We ran HSE on a Mn-for-Al substitution in Al3 Ga1 P4 (P$\bar{4}$3m) (an ordered alloy) and found that its nearest-neighbour distance d$_{NN}$ of Mn (neighbour: P), charge +1 is 2.38 Å, its manganese displacement from the lattice site in the +1 charge state is 0.03 Å, its nearest-neighbour distance d$_{NN}$ of Mn (neighbour: P), charge 0 is 2.41 Å, its manganese displacement from the lattice site in the 0 charge state is 0.00 Å, its nearest-neighbour distance d$_{NN}$ of Mn (neighbour: P), charge -1 is 2.44 Å and its manganese displacement from the lattice site in the -1 charge state is 0.00 Å.